We ran the study of adsorption in HSE06 (starting from r2SCAN's structures) on the (110) surface plane of chalcopyrite BeGeP2 (slab: large) and found that its CO adsorption energy (HSE06) is -0.63 eV.
We ran the study of adsorption in HSE06 (starting from r2SCAN's structures) on the (100) surface plane of high-pressure cubic PdF2 (slab: large) and found that its CO adsorption energy (HSE06) is -1.15 eV.
We ran the study of adsorption in HSE06 (starting from r2SCAN's structures) on the (10-14) surface plane of RbK2In3O6 (space group No. 164) and found that its CO adsorption energy (HSE06) is -0.84 eV.
When the (110) surface of WFeGe (space group F-43m) (slab: large) is calculated with the study of adsorption in HSE06 (starting from r2SCAN+rVV10's structures), the CO adsorption energy (HSE06) is -2.77 eV.
When the (11-20) surface of Al4RhF15 (space group R-3c) is calculated with the study of adsorption in HSE06 (starting from r2SCAN's structures), the CO adsorption energy (HSE06) is -2.39 eV.
When the (100) surface of Mg2Sn2AsP3 (space group C2) is calculated with the study of adsorption in HSE06 (starting from r2SCAN+rVV10's structures), the CO adsorption energy (HSE06) is -0.31 eV.
When the (100) surface plane of PdAlGe2Ir2Te3 (space group No. 14) is calculated with the study of adsorption in HSE06 (starting from r2SCAN+rVV10's structures), the CO adsorption energy (HSE06) is -1.91 eV.
We ran the study of adsorption in HSE06 (starting from r2SCAN's structures) on the (010) surface plane of AgFeSe2 (space group No. 72) and found that its CO adsorption energy (HSE06) is -0.01 eV.
We ran the study of adsorption in HSE06 (starting from r2SCAN+rVV10's structures) on the (10-1) surface plane of ReCl3 (space group No. 11) (slab: large) and found that its CO adsorption energy (HSE06) is -0.23 eV.